## V_O+F near the SiO2/Si0.5Ge0.5(001) interface, with the Si0.5Ge0.5 strained to Si, 0.3 Å from interface 1 on the Si0.5Ge0.5 side
DFT-HSE06 results
remark: one site in one model; this method missed its lab check
energy of the +1/-1 transition level relative to the valence-band edge of Si0.5Ge0.5: 0.43 eV

## near-interface V_Ge for HfO2/SiO2 on Si0.5Ge0.5(001) with the in-plane lattice constant of Si, 1.7 Å into the Si0.5Ge0.5 from interface 1, the upper (001) face of Si0.5Ge0.5 against SiO2, site bonded to 4 Si
HISS results
remark: one site in one model; one charge is only metastable; the defect moves or rebonds away from this site; includes a wider rearrangement of the stack; not converged with the cell's size; the same calculation in HSE06 missed its lab check
energy of the +1/0 transition level relative to the valence-band edge of Si0.5Ge0.5: -0.48 eV